DFT results

| Compound | Symmetry | System | Theory | Lowest Γ-point phonon frequency excluding acoustic modes (imaginary reported as negative) [cm^-1] |
|---|---|---|---|---|
| CuAlCr2Se6 | R3 | - | MACE-MPA-0 (machine-learned potential) | 69.85 |
| LiAg2Al | P4/mmm | biaxially strained by +1% in the (001) plane | BLYP | 60.85 |
| Cu2AgAl2 | R-3m | - | EAM (force field) | 48.66 |
| Ta2MnFe | P4/mmm | - | MACE-MPA-0 (machine-learned potential) | 97.44 |
| double perovskite K2AgSbCl6 | - | pressurized to 1 GPa | PET-OMat-S (machine-learned potential) | -64.41 |
| 1T-hafnium(IV) selenide | - | biaxially strained by -1% in the (0001) plane | DFT-LDA | 101.6 |
| CoNiCu2 | Pmm2 | - | PET-OMat-S (machine-learned potential) | 112.5 |
| germanium carbide | P3m1 | biaxially strained by -4.5% in the (0001) plane | GGA-PBEsol | 101.1 |